DFT results

GeS1−xSex (x = 0.104) (Pnma), substitutionally disordered alloy by r2SCAN+rVV10 → average nearest-neighbor distance d(Ge–S) 2.43 Å, average nearest-neighbor distance d(Ge–Se) 2.54 Å
tetragonal ordered ZnSn0.5Si0.5P2 (I-4), neutral Zn vacancy, site 2c at 0 0.5 0.25, Zn-rich by DFT (r2SCAN) → formation energy E_f 3.45 eV
hexagonal Rb2Se2 (P-62m), N-on-Se substitution, site 2e at 0 0 0.3 by hybrid DFT (HSE06) → ε(0/1+) − E_v 1.08 eV, E_c − ε(0/1+) 0.80 eV
hexagonal UNiGa(11-21) slab (P-62m), top layer Ga, then Ni and, on the other side, top layer 2 Ni, then 2 U by DFT (r2SCAN) → mean specific surface energy 1.42 J m⁻², half the trace of the mean surface stress tensor (tensile positive) 1.5 N/m
rhombohedral ordered ZnSe0.5S0.5 (R3m), S interstitial by hybrid DFT (HSE06) → ε(0/1+) − E_v 0.22 eV, E_c − ε(0/1+) 2.39 eV
monoclinic La2GaN3 (C2/c), N vacancy, site 4e at 0 0.6 0.25 by r2SCAN with HSE06 band edges (remark: further charges may be stable) → zero-phonon line (ZPL) for electron capture at q = +3 1.65 eV, relaxation energy for electron capture in charge state +3 0.78 eV, mean phonon energy ħω for electron capture at q = +3 36 meV, lower-bound estimate of the Huang–Rhys parameter S for electron trapping in charge state +3 21.6, classical nonradiative multiphonon (NMP) barrier for electron capture in charge state +3 0.24 eV, emission maximum assuming radiative electron capture by a center of charge +3 0.87 eV
tetragonal AgZn2GaSe4 (I-42m), small hole polaron by DFT (r2SCAN) (remark: no self-trapped carrier was found) → self-trapping energy 0.00 eV
monoclinic Ga2O3, H interstitial next to a Sn-on-Ga substitution by hybrid DFT (HSE06) → total magnetization for charge state q = +2 0 μB, total magnetization for charge state q = 0 0 μB
orthorhombic ScSnSe3 (Cmc21) by r2SCAN+rVV10 → layer height h from lowest to highest nucleus 6.62 Å, stacking period per layer in the parent crystal 9.62 Å, d_min (interlayer, atom to atom) 3.80 Å
monoclinic Cu2SnS3 (Cc), Fe-on-Sn substitution by r2SCAN with HSE06 band edges (remark: further charges may be stable) → number of singly occupied orbitals in the -1 charge state 5
GdAlxSc1−xO3 (x = 0.5) (Pnma), substitutionally disordered alloy by hybrid DFT (HSE06) → theoretical bandgap 6.34 eV
monoclinic ordered Ga0.25Al0.75N (Cm) by DFT (r2SCAN) → hull distance 5 meV/atom, atomisation energy per atom 5.48 eV/atom, density 4.03 g/cm³
La2S3 (Pnma), (201) surface, ending in half a plane of S over S (out of LaS), half a plane of La, La (out of LaS), half a plane of S and S, from the bulk band edges by hybrid DFT (HSE06) → electron affinity (EA) 3.83 eV
cubic Ti4O3N(110) slab (Pm-3m), top layer a half layer of Ti2O2, then Ti2ON by DFT (r2SCAN) → Δz of surface Ti (positive away from the slab center) -0.34 Å, Δz of surface O (positive away from the slab center) -0.09 Å
orthorhombic ordered CdTe0.75Se0.25(100) slab (Pmm2), top layer Cd2Te2, then Cd2TeSe, from the bulk band edges by r2SCAN+rVV10 → electron affinity (EA) 4.61 eV
monoclinic CuGaTeSe(11-1) slab (Cc), top layer Cu, then Se, from the bulk band edges by hybrid DFT (HSE06) → electron affinity (EA) 4.09 eV
tetragonal ordered CuIn0.5Ga0.5Se2(001) slab (I-42m), top layer a half layer of Cu, then 2 Se by DFT (r2SCAN) → theoretical E_gap at the surface 0.11 eV
orthorhombic ordered Cd0.5Zn0.5Se (Pmn21), Se vacancy, site 2a at 0 0.1 0.61 by r2SCAN+rVV10 with HSE06 band edges → ε(0/2+) − E_v 0.52 eV, E_c − ε(0/2+) 1.33 eV
tetragonal MnPt8(110) slab (I4/mmm), top layer 3 Pt, then MnPt2 by DFT (r2SCAN) → E_vac − E_F 5.55 eV
Ba2RuH6 (Fm-3m), (331) surface, ending in 2 H over BaH by DFT (r2SCAN) → surface formation energy 0.59 J m⁻²
rhombohedral In2O3, O vacancy by r2SCAN with HSE06 band edges (remark: further charges may be stable) → number of singly occupied orbitals in the +2 charge state 0.00, number of singly occupied orbitals in the +1 charge state 1, number of singly occupied orbitals in the 0 charge state 0.00
monoclinic Sr5P8 (C2/m), Sr vacancy, site 2a at 0 0 0, in the growth that favours it most by r2SCAN+rVV10 with HSE06 band edges → formation energy at the VBM for charge state -2 4.04 eV
tetragonal ordered AlSb0.5As0.5(112) slab (P-4m2), top layer Al, then AlSbAs, from the bulk band edges by r2SCAN+rVV10 → ionization potential (IP) 5.16 eV
tetragonal BaRuZn2Ga(100) slab (P4/mmm), top layer BaZn, then RuZnGa and, on the other side, top layer RuZnGa, then BaZn by DFT (r2SCAN) → mean specific surface energy 1.10 J m⁻², half the trace of the mean surface stress tensor (tensile positive) 1.0 N/m